Calculated properties

At the rVV10 level, the neutral Vac_S defect (4-fold site) in CoVS3 [P21/m] (30-atom cell, from the pure elements) (remark: doubtful) shows a defect formation energy of 2.03 eV.
According to PBEsol, the neutral Sn_Se defect in a sheet of Pd5SnSe2 (32-atom cell, from the pure elements) has a defect formation energy of 0.24 eV.
According to MS1, the neutral Y_i defect in rock-salt yttrium phosphide (32-atom cell, Y-rich) (remark: doubtful: it includes the strain energy of another functional's geometry) has a defect formation energy of 4.36 eV.
According to r2SCAN, the neutral V_Ga defect (site 4 of 5) in Ga7AlAs2Sb6 [Cm] (32-atom cell, from the pure elements) (remark: doubtful) has a defect formation energy of 2.30 eV.